First-principles data

[GGA-PBE] IrNi7Ge2Si6 (Pm, no. 6): density of states within about 0.4 eV of the Fermi level = 0.297 states/eV per atom
[r²SCAN] Cu3TaSe2S2 (Cmm2): formation energy = -0.67 eV/atom